Cd3 Pb1 S2 Se2 [Pmm2] | PET-OMat-S (machine-learned potential) | volume: 30.4 Å3/atom
Co1 Ni2 Pd1 (11-20) [R3m], film 5.1 angstroms in thickness | r2SCAN | surface formation energy: 2.04 J/m^2
In1 Sb1 Te2 [R3m], Bi on the Te site (BiTe) (site 1 of 2), 1 in every 14 substituted | LAK (remark: doubtful: it includes the strain energy of another functional's geometry) | substitutional energy: 0.98 eV
Al1 Co1 Ir2, (11-20) film, approx. thickness 8 Å, Ag instead of the outermost Al | BEEF-vdW | calculated bandgap: 0.00 eV
Mn3Ge [P63/mmc], (10-11) surface, 15.0 Å film | PBEsol (remark: doubtful) | N(E) within ~0.2 eV of EF: 1.053 states/eV per atom | spin polarization near the Fermi level: 14.40 % | largest on-site spin moment: 2.606 Bohr magnetons
Sr2Pd5Au5 [Pmmm], Ag substituting for Au (12-fold site), 1 in 10 | r2SCAN | substitutional energy: 0.34 eV
C1 F2 Ti2 [P-3m1] | rVV10 | N(E) within ~0.4 eV of EF: 0.350 states/eV per atom
nickel monoboride (NiB) [I41/amd], (110) face, film 4.1 angstroms in thickness | PBEsol | electron work function: 5.39 eV